First-principles data

single Ir adatom at an W-substituted A-type step of Ir(111), with every second edge atom replaced by W by transition-state theory on PBEsol with r2SCAN+rVV10's prefactor (remark: the same calculation in r2SCAN+rVV10 missed its lab check on barriers; the added element's arrangement is assumed; the prefactor is assumed, and may be tenfold off) → rate per path of descending the step by exchange (25 °C) 220 s⁻¹, rate per path of descending the step by exchange (100 °C) 23000 s⁻¹, rate per path of descending the step by exchange (250 °C) 4.6e+06 s⁻¹, rate per path of descending the step by exchange (400 °C) 8.8e+07 s⁻¹
single Ru adatom at an A step (with a square microfacet) of fcc Co(111) by transition-state theory on RPBE (remark: the same calculation in r2SCAN+rVV10 missed its lab check on barriers; the prefactor is assumed, and may be tenfold off) → rate per path of descending the step by exchange (25 °C) 1.1e+09 s⁻¹, rate per path of descending the step by exchange (100 °C) 5e+09 s⁻¹, rate per path of descending the step by exchange (250 °C) 2.8e+10 s⁻¹, rate per path of descending the step by exchange (400 °C) 7.1e+10 s⁻¹
a single Rh adatom at a B step (with a triangular microfacet), with Mn in every second site of its edge, of Rh(111) by transition-state theory on RPBE with PBEsol's prefactor (remark: the same calculation in r2SCAN+rVV10 missed its lab check on barriers; the adatom is metastable, as it's lower once it enters or rearranges the surface; the added element's arrangement is assumed; the prefactor is assumed, and may be tenfold off; only a scale, as the barrier is under 3 kT) → rate per path of descending the step by exchange (25 °C) 1.9e+11 s⁻¹, rate per path of descending the step by exchange (100 °C) 3.1e+11 s⁻¹, rate per path of descending the step by exchange (250 °C) 5.4e+11 s⁻¹, rate per path of descending the step by exchange (400 °C) 7.4e+11 s⁻¹
homoepitaxial Cu adatom at a close-packed step of Cu(100), Ni solute atoms sitting in every other site of the step edge by transition-state theory on PBEsol with r2SCAN+rVV10's prefactor (remark: the same calculation in r2SCAN+rVV10 missed its lab check on barriers; the added element's arrangement is assumed; the prefactor is assumed, and may be tenfold off) → rate per path of descending the step by exchange (25 °C) 16 s⁻¹, rate per path of descending the step by exchange (100 °C) 3100 s⁻¹, rate per path of descending the step by exchange (250 °C) 1.3e+06 s⁻¹, rate per path of descending the step by exchange (400 °C) 3.5e+07 s⁻¹